Simulation summary

mBEEF predicts that Mg₆SnAl in P4/mmm (on the lattice of Mg6GaAl) (remark: doubtful: the k-mesh, or the interpolation on it, may be too coarse) has a density of states N(E) averaged over approximately EF ± 0.2 eV of 0.402 states/eV per atom. WC predicts that AuBSe2 in I-42d has an E_form of 0.11 eV per atom.